First-principles data

A Ga atom (bonded to 4 O; 2.45 Å from the defect) at interstitial H (charge -1; as a hydroxyl; nearest metals Ga at 2.4 Å, Ga at 2.5 Å, Zn at 2.5 Å, Ga at 2.8 Å and In at 2.8 Å) in amorphous InGaZnO₄ quenched at 3 K/ps was studied in DFT-r2SCAN (remark: such values missed their lab check; a learned potential made the glass; the structure isn't a minimum in HSE06; metals trap two of the electrons, and in HSE06 such forms are almost never as stable as charge +1; includes a lasting rearrangement of the glass; the sign means little, as η is near 1), where its quadrupole interaction constant C_Q of the ⁷¹Ga nucleus equals 24.6 MHz and its EFG tensor asymmetry equals 0.93.